Simulation summary

With r2SCAN+rVV10, we obtain for H2O on clean monoclinic ZrO2(001) (0.93 intact molecules per nm²) (remark: the surface is metastable, as it has a lower form; at best metastable, as a reacted form is lower in r2SCAN+rVV10) a shortest O-Zr bond length between adsorbate and surface of 2.35 Å, a shortest H···O hydrogen-bond distance in O-H···O, adsorbate as donor of 1.74 Å and a largest change in d(O–H) from the free to the adsorbed molecule of 0.041 Å.

Calculations on SiHOCH3 adsorbed on Si-terminated ZrSi2(021) (axes c < a < b) with rev-vdW-DF2 yield a minimum adsorbate–surface O–Zr distance of 2.44 Å, a shortest Si-Si bond length at the adsorbate/surface interface of 2.35 Å, a minimum adsorbate–surface Si–Zr distance of 2.98 Å, a d_C–H of the adsorbed species of 1.10 Å, a d_C–O of the adsorbed species of 1.44 Å and a d_O–Si of the adsorbed species of 1.74 Å.